Computed values

## hydroxylated wurtzite ZnO(0001) surface with 5.6 OH per nm² in bridge sites, Ga atom (in CH3Ga; bonded to C, and to 3 O of the surface) of the adsorbed product of the step O-H* + O-GaMe2* → (O)2GaMe* + CH4 (earlier: GaMe3 binds at O-H and loses Me as CH4), coverage = 0.92/nm2
r2SCAN+rVV10 results
remark: the slab has an unscreened polarization field; the product may have lower forms
d_Ga-C: 1.95 angstrom
shortest Ga–O bond length to the surface: 1.87 angstrom
longest Ga–O bond length to the surface: 1.97 angstrom
Δz above the uppermost heavy atom of the adsorbate-free surface: 1.1 angstrom